DFT results

Q: What does r²SCAN+rVV10 give for a Cl atom (bonded to Si of the surface) of reacted ClF3 (split into Cl (on Si) and 3 × F (on Si)) on OH/H-terminated Si<sub>0.5</sub>Ge<sub>0.5</sub>(100) (OH on Si and H on Ge of each dimer, alternating sides along the row) (areal coverage of 0.82 per square nanometer) (remark: one random arrangement of the alloy; other products may be lower)?
A: The bond length Cl-Si (to the surface) is 2.04 Å and the height above the adsorbate-free surface's top heavy atom is 1.6 Å.

Q: What does r²SCAN+rVV10 give for a Cl atom (bonded to Si; accepting an H bond from O) of intact adsorbed SiH2Cl2 on hydroxylated anatase TiO2(001), with 4.7 terminal OH per nm² (coverage 0.78 per nm²) (remark: the real surface's full reconstruction is left out; partly dissociated, with a bond stretched by over 18%)?
A: The bond length Cl-Si is 2.07 Å, the hydrogen-bond length from H to its acceptor (accepted from O) is 2.50 Å and the height above the adsorbate-free surface's top heavy atom is 1.8 Å.

Task: estimate the r²SCAN+rVV10 result for a Cl atom (bonded to Si, and to 2 Hf of the surface; one of 2 alike) of intact adsorbed SiCl4 on clean (001) face of HfO<sub>2</sub> in the monoclinic phase (areal coverage of 0.95 per square nanometer) (remark: the surface is metastable, as it has a lower form; at best metastable, as a reacted form is lower).
Answer: bond length Cl-Si 2.20 Å, shortest bond length Cl-Hf (to the surface) 2.61 Å, longest bond length Cl-Hf (to the surface) 3.13 Å and height above the adsorbate-free surface's top heavy atom 1.3 Å

Task: estimate the r²SCAN+rVV10 result for a Cl atom (in C2H6ClSi; bonded to Si, and to Ti of the surface) of reacted SiMe2Cl2 (split into C2H6ClSi (on Ti) and Cl (on Ti)) on bare TiN (100) substrate (areal coverage of 0.86 per square nanometer) (remark: other products may be lower).
Answer: bond length Cl-Si 2.26 Å, bond length Cl-Ti (to the surface) 2.59 Å and height above the adsorbate-free surface's top heavy atom 2.5 Å